r2SCAN+rVV10 with HSE06 band edges gives Mo on V's site in alpha-V2O5 (Pmmn) (remark: further charges may be stable) a transition level above valence band (+1/0) of 2.68 eV and a transition level below conduction band (+1/0) of 0.58 eV. hybrid DFT (HSE06) predicts that As$_{\mathrm{Ge}}$ in GeO$_5$Sr$_3$ (P4/ncc) has a transition level above valence band (+1/-1) of 3.24 eV and a transition level below conduction band (+1/-1) of 1.38 eV. DD-RSH-CAM predicts that interstitial H in bridgmanite (MgSiO3) (Pnma) has a transition level above valence band (+1/-1) of 7.36 eV and a transition level below conduction band (+1/-1) of 2.52 eV. r2SCAN with HSE06 band edges predicts that V$_{\mathrm{C}}$ in C$_7$Y$_4$ (P2$_1$/c) (2a (0, 0, 0)) has a transition level above valence band (+3/+2) of 0.03 eV, a transition level below conduction band (+3/+2) of 0.27 eV, a transition level above valence band (+2/+1) of 0.29 eV, a transition level below conduction band (+2/+1) of 0.01 eV, a transition level above valence band (+1/0) of 0.30 eV and a transition level below conduction band (+1/0) of 0.00 eV. r2SCAN with HSE06 band edges gives interstitial Ti in Ca2TiO4 (Pnma) (remark: further charges may be stable) a transition level above valence band (+1/0) of 5.04 eV and a transition level below conduction band (+1/0) of 0.79 eV. hybrid DFT (HSE06) gives Sn$_{\mathrm{Bi}}$ in Bi$_2$O$_4$Sr (C2/m) (4i site at (0.42, 0, 0.73)) a transition level above valence band (+1/-1) of 2.10 eV and a transition level below conduction band (+1/-1) of 1.68 eV. hybrid DFT (HSE06) gives V$_{\mathrm{Cu}}$ in BaCuSeTe$_2$Y (Cmcm) a transition level above valence band (0/-1) of 0.03 eV and a transition level below conduction band (0/-1) of 1.24 eV. hybrid DFT (HSE06) gives H$_{\mathrm{i}}$ in AsS$_2$Sb$_2$ (C2/m) a transition level above valence band (+1/0) of 0.64 eV and a transition level below conduction band (+1/0) of 0.00 eV.